DFT results

formula	symmetry	system	functional	remark	result
TiAgAl intermetallic	P6$_3$/mmc, #194	-	r²SCAN	-	ΔH$_f$ -0.16 eV/atom
hafnium titanium platinum antimonide (HfTi$_2$Pt$_4$Sb$_4$)	I$\bar{4}$2m, #121	-	PBEsol+DMFT	-	calculated E$_{gap}$ 0.78 eV
V$_3$Mo$_2$Ru intermetallic	P4/mmm, #123	-	LDA	-	DOS within ~0.2 eV of E$_F$ 0.716 states/eV per atom
Mg2Hg2ZnTe5	R3m	-	r2SCAN+D4	-	calculated lowest direct band-gap energy E$_{dir}$ 0.734 eV
TaMo$_2$Pt intermetallic	P4$_2$/mmc, #131	-	HSE06	-	DOS within ~0.2 eV of E$_F$ 0.896 states/eV per atom
potassium lithium zinc telluride (KLiZnTe$_2$)	Cm, #8	-	r²SCAN	doubtful	average ε$_∞$ 5.468; long-wavelength refractive index n$_∞$ averaged over polarisation directions 2.338
indium aluminum phosphide (InAl$_2$P$_3$)	I$\bar{4}$m2, #119	-	GFN1-xTB (tight binding)	-	V/N 23.1 Å^3/atom
ZrNi$_6$Al intermetallic	P4/mmm, #123	+1.5% biaxial strain in the (110) plane	HSE06	-	V/N 12.0 Å^3/atom
zinc zirconium oxide (Zn$_6$ZrO$_8$)	Fm$\bar{3}$m, #225	-	PBEsol+U+D3(BJ)-ATM	without LO-TO splitting	highest optical phonon frequency at Γ 631 cm^-1
Hg$_2$Cd$_3$S$_4$Se	R3m, #160	on the lattice of Hg2Zn3S4Se	HSE06	-	calculated E$_{gap}$ 0.95 eV
BaMg$_3$C$_4$N$_8$	R$\bar{3}$m, #166	-	TM	doubtful: the cell and its end members may not have kept one structure	ΔE$_{mix}$ vs. R$\bar{3}$m MgCN$_2$ and R$\bar{3}$m BaCN$_2$ 108.8 meV per atom
calcium gallium silicide (Ca$_2$GaSi$_3$)	Pmm2, #25	-	PET-OMAD-S (machine-learned potential)	-	ΔH$_f$ -0.45 eV/atom
RhMn intermetallic	R$\bar{3}$m, #166	-	r²SCAN	not the ground state; doubtful	DOS within ~0.2 eV of E$_F$ 1.171 states/eV per atom; average Fermi velocity 3.657 10⁵ m/s
CdSiN$_2$	I$\bar{4}$2d, #122	-2.4% biaxial strain in the (001) plane	SOGGA	-	static dielectric constant κ 10.4
TiTaNb intermetallic	I4mm, #107	-	PBEsol	-	frequency of the lowest Γ-point optical mode (negative values denote imaginary frequencies) 146.1 cm^-1
SrMgAu$_2$Sn intermetallic	I$\bar{4}$m2, #119	-	PBEsol	-	elastic stiffness constant C$_{33}$ 99.11 GPa; elastic stiffness constant C$_{44}$ 24.18 GPa; VRH Poisson's ratio 0.366; polycrystalline longitudinal sound velocity 3.270 km s⁻¹; polycrystalline shear wave velocity 1.501 km s⁻¹; Debye temperature from elastic constants 175.4 K
Zn$_7$S$_3$Te$_4$	Imm2, #44	+4.5% shear strain between [001] and [100]	HSE06	-	calculated E$_{gap}$ 1.53 eV
Sn2Ge3S2Te3	Cm	+1% uniaxial strain along [100], other dimensions held	HSE06	doubtful: two programs disagree under PBEsol	longest center-to-vertex distance in the Ge coordination polyhedron 3.367 Å
calcium iron silicide (CaFe$_2$Si$_2$)	I4/mmm, #139	-1% uniaxial strain along [100]	HSE06	doubtful	frequency of the lowest Γ-point optical mode (negative values denote imaginary frequencies) 141.8 cm^-1
CaGeTe$_2$	R$\bar{3}$m, #166	at 4 GPa	PET-OMat-S (machine-learned potential)	-	V/N 27.9 Å^3/atom
Hg$_2$Cd$_2$Se$_3$Te	Pm, #6	-	LDA	-	calculated E$_{gap}$ 0.00 eV
CuGaW2O8	C2/c	-	HSE06	-	Ga–neighbour distance averaged over the 6 closest atoms 1.990 Å
cesium strontium fluoride (Cs$_2$SrF$_4$)	I4/mmm, #139	-1% biaxial strain in the (001) plane	WC	-	calculated lowest direct band-gap energy E$_{dir}$ 5.874 eV
Pb$_2$Fe$_2$OS$_2$F$_2$	I4/mmm, #139	at 2 GPa	PBEsol+DMFT	-	calculated E$_{gap}$ 1.43 eV
ZrTe	P-6m2	-	vdW-DF-C09	-	DOS within ~0.4 eV of E$_F$ 0.267 states/eV per atom
Hf2InN	R3m	-	r²SCAN	without LO-TO splitting	highest optical phonon frequency at Γ 516 cm^-1
yttrium scandium indium nitride (YScIn$_2$N$_4$)	Cm, #8	-	r²SCAN	-	calculated E$_{gap}$ 1.61 eV
yttrium scandium gallium nitride (YSc$_2$GaN$_4$)	Pm, #6	on the lattice of YIn2GaN4	HSE06	without LO-TO splitting	highest optical phonon frequency at Γ 625 cm^-1
lithium silver gallium sulfide (LiAgGa$_2$S$_4$)	I$\bar{4}$2m, #121	-	PET-MAD-S 1.6 (machine-learned potential)	-	frequency of the lowest Γ-point optical mode (negative values denote imaginary frequencies) 63.18 cm^-1
Ag$_3$CuPd$_2$Sn$_2$ intermetallic	Amm2, #38	-	LDA	doubtful: it includes the strain energy of another functional's geometry	ΔH$_f$ -0.14 eV/atom
SrLaAg2Ga2	P-3m1	-	HSE06	-	calculated E$_{gap}$ 0.00 eV
Ag$_2$GaBTeSe$_3$	P1, #1	-	PBEsol	-	density 6.127 g/cm3; mean nearest-neighbor separation 2.273 Å; lattice constant a 5.753 Å; unit cell dimension b 5.986 Å; cell parameter along the c axis 6.550 Å; average distance from Se to the nearest atom 2.067 Å